Computed values

Q: What does r2SCAN give for an O atom (bonded to 2 In, 1 Ga and 1 Zn; 3.63 Å from the defect) at interstitial H (charge +1; as a hydroxyl; nearest metals Zn at 2.5 Å, Ga at 2.5 Å, In at 2.6 Å, In at 3.4 Å and In at 3.4 Å) in InGaZnO4 (amorphous) (remark: such values missed their lab check; a learned potential made the glass)?
A: The NQCC C_Q for ¹⁷O is 2.93 MHz and the quadrupole asymmetry parameter η is 0.81.